Calculated properties

Q: What does DFT-LDA give for ScCu2InO4 (scandium copper indium oxide) (space group P-3m1, trigonal) ((0001)-plane biaxial strain: +2%)?
A: The theoretical smallest direct gap is 1.136 eV.

Q: What does r2SCAN meta-GGA give for cuprous aluminate (space group P4mm, tetragonal) (remark: doubtful: it includes the strain energy of another functional's geometry)?
A: The ΔH_f is -1.44 eV atom⁻¹.

Q: What does r2SCAN meta-GGA give for ordered CdS0.5Se0.5 (space group P3m1, trigonal) ((0001)-plane biaxial strain: -1.2%)?
A: The theoretical E_g is 1.09 eV.

Q: What does PET-OMat-S+D3(BJ) (machine-learned potential) give for GaAl5N6 (gallium aluminum nitride) (space group P3m1, trigonal)?
A: The ΔH_f is -1.40 eV atom⁻¹.